r2SCAN shifted to the HSE06 gap run on Cd₂OS (Pnma) finished: static refractive index n(0) = 2.42, ε∞ = 5.86, refractive index at 589 nm = 2.59, long-wavelength Δn = 0.070, birefringence at 589 nm = 0.221, optical absorption edge at 1 μm⁻¹ (direct transitions only) = 1.42 eV